Simulation summary

Q: What does PET-OMAD-S+D3(BJ) (machine-learned potential) give for monoclinic ordered HfSe1.25S0.75 (Pm) (50% unlike-species pairs, Pm ordering)?
A: The relative energy taking the Pm atomic ordering with 54% unlike-species pairs as zero is 0.529 meV atom⁻¹.